La5V3O7S6 in Pmmn; DFT-r2SCAN; magnetic moment: 0.19 μB/atom
RbCoAsF6 in P1; r2SCAN+U; magnetic moment: 0.33 μB/atom
CsRb2AgF6 in P21/c; DFT-r2SCAN; magnetic moment: 0.00 μB/atom
RhRuF6 in R-3; DFT-r2SCAN; magnetic moment: 0.00 μB/atom
Ba5BiP2 in I4/mcm; r2SCAN+rVV10; magnetic moment: 0.12 μB/atom
Sr3Ga2Al4 in P-6m2; DFT-r2SCAN; magnetic moment: 0.01 μB/atom
double perovskite Sr2FeIrO6 in P2_1/c; r2SCAN+U; magnetic moment: 0.70 μB/atom
K2MgPu2Se6 in C2/m; r2SCAN+rVV10; magnetic moment: 0.73 μB/atom
Li2CaCrO4 in I-42m; r2SCAN+U; magnetic moment: 0.00 μB/atom
Sc5CuAl4 in P4/mmm; DFT-r2SCAN; magnetic moment: 0.00 μB/atom
CrTi3Te8 in R-3m; r2SCAN+rVV10; magnetic moment: 0.00 μB/atom
YbAu3 in Pmmn; DFT-r2SCAN; magnetic moment: 0.00 μB/atom
Nb2Fe3Zn in R-3m; DFT-r2SCAN; magnetic moment: 0.00 μB/atom
HfCoPt2 in I4/mmm; DFT-r2SCAN; magnetic moment: 0.45 μB/atom
CsPbNiF6 in P312; r2SCAN+U; magnetic moment: 0.00 μB/atom
K2NiPt3O6 in R-3m; r2SCAN+U; magnetic moment: 0.33 μB/atom
CsK2PuCl6 in R3; r2SCAN+U; magnetic moment: 0.50 μB/atom
ScHfFeIr in F-43m; DFT-r2SCAN; magnetic moment: 0.00 μB/atom
MnPS3 in R-3; r2SCAN+rVV10; magnetic moment: 0.00 μB/atom
MgMoFe4 in F-43m; DFT-r2SCAN; magnetic moment: 1.30 μB/atom
Sr12MgAu5 in Immm; DFT-r2SCAN; magnetic moment: 0.01 μB/atom
Ni2Rh4IrPt2 in C2/m; DFT-r2SCAN; magnetic moment: 0.51 μB/atom
SrAcCu2F8 in I-4; DFT-r2SCAN; magnetic moment: 0.08 μB/atom
Cs3Pu(PO4)2 in C2/m; DFT-r2SCAN; magnetic moment: 0.36 μB/atom
C2H9ClFeN3O3S in P-1; r2SCAN+rVV10; magnetic moment: 0.00 μB/atom
MnNi2Au in I4/mmm; DFT-r2SCAN; magnetic moment: 1.21 μB/atom
KNa4FeO4 in Pbca; r2SCAN+U; magnetic moment: 0.00 μB/atom
Sc5BTe4 in I4/m; DFT-r2SCAN; magnetic moment: 0.00 μB/atom
InUBr5 in C2/c; r2SCAN+U; magnetic moment: 0.00 μB/atom
La5Sn3 in P6_3/mcm; DFT-r2SCAN; magnetic moment: 0.36 μB/atom
PaPu6O12 in R-3; DFT-r2SCAN; magnetic moment: 1.53 μB/atom
V2Fe3Ge2 in R3m; DFT-r2SCAN; magnetic moment: 0.00 μB/atom